First-principles data

Formula & Space group & Case & Functional & Remark & Shortest distance from Ba to its first shell of neighbours [Å] & Longest distance from Ba to its first shell of neighbours [Å] \\
\hline
Ba2LaTaO6 & R-3 & +2.4% uniaxial strain along [1-100] & HSE06 & doubtful: the cells may differ in a second way, such as a distortion that only some of them made, so their differences needn't come from the stated change & 2.753 & 2.773 \\
BaSr$_5$SSe$_3$Te$_2$ & Cm & - & HSE06 & - & 3.216 & 3.353 \\
barium magnesium arsenide Ba$_3$Mg$_2$As$_4$ & C2/m & - & r2SCAN & - & 3.291 & 3.647 \\
Ba2Cu2STeSe & Cm & - & HSE06 & - & 3.005 & 3.054 \\